Formula, Symmetry, Case, Method, CBM depth below vacuum [eV]
KTe, P63/mmc, "(11-20) surface, 8.3 Å film", N12, 2.70
orthorhombic Cd₄PbTe₅, #44, "(1 0 0) slab, t_film = 9.2 Å", PBEsol, 3.65
orthorhombic Cl₂LiRb, #63, "(1 0 0) slab, t_film = 6.1 Å", PBEsol, 1.62
orthorhombic O₅Sr₂Zn₃, #71, "(0 1 0) slab, t_film = 6.3 Å", HSE12s, 2.54